At the rVV10 level, In₄Te₂SeS in #160 (remark: doubtful: the result may have an error that comes from the set-up or the analysis) shows a calculated gap between the highest occupied and lowest unoccupied levels of 0.024 eV.

At the LDA level, neutral Cd_{Te} (next to 1 Cd and 3 Mg) in Cd₃Mg₂Se₃Te₂ in #8 (30-site supercell) (remark: doubtful: the moment doesn't fit the electron count, so bands are partly filled on this k-mesh) shows a calculated gap between the highest occupied and lowest unoccupied levels of 0.000 eV.

At the PBEsol level, neutral Oᵢ in Sr₂BaO in #227 (32-site supercell) (remark: doubtful: the moment doesn't fit the electron count, so bands are partly filled on this k-mesh) shows a calculated gap between the highest occupied and lowest unoccupied levels of 0.000 eV.

According to HSE06, In_{Ti} (site 3 of 3) in Ti₃PbO₇ in #11 (1 in every 12 substituted) has a calculated gap between the highest occupied and lowest unoccupied levels of 0.000 eV.

At the r2SCAN level, neutral V_{Ga} (site 1 of 4) in Ga₄InNAs₄ in #160 (40-site supercell) shows a calculated gap between the highest occupied and lowest unoccupied levels of 0.000 eV.

At the HSE06 level, W_{Cd} in chalcopyrite CdSiP₂ (1 in every 8 substituted) shows a calculated gap between the highest occupied and lowest unoccupied levels of 0.935 eV.

According to HSE06, neutral V_{Al} in AlIn₃Sb₄ in #6 (32-site supercell) has a calculated gap between the highest occupied and lowest unoccupied levels of 0.000 eV.

At the vdW-DF level, SnGe6Si in Amm2 shows a calculated gap between the highest occupied and lowest unoccupied levels of 0.000 eV.